First-principles data

- As2 Co4 Hf1 (P4_2/mnm), (100) slab, 7.0 Å film: PBEsol E_vac − EF 4.82 eV
- Pb5SnS5Te (P3m1), neutral Li interstitial, 36-atom cell, from the pure elements: LDA (remark: doubtful: it includes the strain energy of another functional's geometry) defect formation enthalpy ΔHf -1.08 eV
- Nb1 Ni3 (P6_3/mmc), (0001) slab, 6.4 Å film: r²SCAN surface energy per unit area 2.31 J/m2
- NbAu8 (I4/mmm): r²SCAN volumetric mass density 17.44 g/cc, average nearest-neighbour interatomic distance 2.858 Å, lattice parameter along the a axis 8.989 Å, c-axis length 3.931 Å, average distance between Au and its 12 nearest neighbours 2.931 Å
- Ga2 In3 Mg4, film with its surfaces parallel to the (110) planes, about 8 Å thick (on the ordered crystal's own axes): PBEsol E_vac − EF 3.98 eV
- Au2 Ba3 In7 (R-3m): TASK calculated electronic band gap 0.00 eV
- Co3 Fe1 Ta4 V4 (P422): r²SCAN volumetric mass density 11.49 g/cc, average nearest-neighbour interatomic distance 2.453 Å, lattice parameter along the a axis 5.878 Å, c-axis length 9.704 Å, average distance between Co and its 10 nearest neighbours 2.503 Å, average distance between Fe and its 10 nearest neighbours 2.498 Å
- Ga1 K1 Po2 (I4/mcm): HISS conduction-band effective mass 0.24 mₑ
- Au1 Cd1 Zr2 (P2_1/m): r²SCAN density of states N(E) averaged over approximately EF ± 0.4 eV 0.592 states/eV per atom
- K2 S4 Sb1 Y1 (P2/m), neutral antisite Y on the K sublattice (site 1 of 2), 32-atom cell: HSE06 calculated energy gap between occupied and unoccupied states 0.000 eV
- As1 Cd1 Ge1 P1 (C2), Ge-site Al, 1 in 10: HSE06 (remark: doubtful) substitution energy E_sub -0.18 eV
- LiC2O2 (C2/m), Si substituting for C (site 2 of 2), 1 in 20: HSE06 substitution energy E_sub -0.10 eV
- stannite-type Cu2HgGeS4, Cu-site Pt, 1 in 8: TM (remark: doubtful: it includes the strain energy of another functional's geometry) substitution energy E_sub 1.75 eV
- In4 N2 P1 Sb1 (P1): PBEsol density of states N(E) averaged over approximately EF ± 0.4 eV 0.225 states/eV per atom
- Cs1 H1 O1 (Pnma), (100) slab, 4.4 Å film: PBEsol E_vac − E_CBM 0.86 eV
- Al2 Sc1 Si2 (P-3m1): r²SCAN calculated electronic band gap 0.00 eV